DFT results

compound, symmetry, functional, electron band mass [m0]
hexagonal HfS₂, "P6₃mc, No. 186", r2SCAN+D3(BJ), 0.63